Simulation summary

Formula; System; Functional; Remark; Number of ruptured substrate bonds in the final configuration
(100)-oriented silicon with 13.5 × 10¹⁴ fluorine atoms/cm² added to its bare p(2×2) asymmetric-dimer surface; one impact of a neutral 25 eV H atom, perpendicular incidence, path 0.72 Å from F lying 1.0 Å above the top and 1.81 Å from Si lying 0.2 Å below the top, slab temperature 0 K; r2SCAN molecular dynamics; "not checked against measurements; the slab is thin for this impact; one trajectory, not a mean"; 0.00